SrAmVO4 in I4mm, #107 / r2SCAN+U / ε1 at 633 nm 2.5 / imaginary part of the dielectric constant at a wavelength of 633 nm 0.25
Zr15VO32 in P1, #1 / r2SCAN+U / V-site Vzz 10.3 ×10²¹ V/m² / asymmetry parameter η of the V EFG tensor 0.23 / absolute value of the nuclear quadrupole coupling constant of vanadium 13.0 MHz / highest NQR transition frequency for V 2.77 MHz
Y4Co3 in R-3m, #166 / DFT-r2SCAN / Y 4d electron count per atom (filled states) 2.2 / occupied Y 4d band center relative to the Fermi level -1.51 eV / Co 3d electron count per atom (filled states) 7.9 / occupied Co 3d band center relative to the Fermi level -1.62 eV
Ba3MgIr2O9 in P-3m1, #164 / DFT-r2SCAN / largest local spin moment inside an integration sphere 0.78 Bohr magnetons
V3SeI3Br4 in P1, #1 / r2SCAN+U+rVV10 / mean V Bader volume 11.0 Å³ / mean Se Bader volume 31.2 Å³ / mean I Bader volume 39.4 Å³ / mean Br Bader volume 33.3 Å³
Y7P3 in P6_3mc, #186 / r2SCAN+rVV10 / average Y Bader charge 0.96 e / average P Bader charge -2.20 e
tetragonal MnV2O4 in I4_1/a, #88 / r2SCAN+U / average Mn Bader charge 1.50 e / average V Bader charge 1.93 e / average O Bader charge -1.34 e
SrRh6P4 in P-6m2, #187 / DFT-r2SCAN / volume 14.4 Å³ per atom